Simulation summary

| compound | space group | functional | result |
|---|---|---|---|
| Sc-Ti-Co compound Sc2TiCo2 | Immm | r2SCAN meta-GGA | elastic tensor component C44 28.9 GPa; elastic tensor component C55 48.5 GPa; elastic tensor component C66 37.2 GPa |
| TlCaMoCl6 | P-31c | r2SCAN+U+rVV10 shifted to the HSE06 gap | absorption threshold for vertical transitions at α = 1 μm⁻¹ 3.77 eV; theoretical onset–gap separation (E_onset − E_gap) 0.09 eV; absorption threshold for vertical transitions at α = 10 μm⁻¹ 3.94 eV; direct absorption coefficient at 589 nm 0.00 per μm; ideal solar cell efficiency for a 0.5 μm thick absorber with direct absorption only 0.3 % |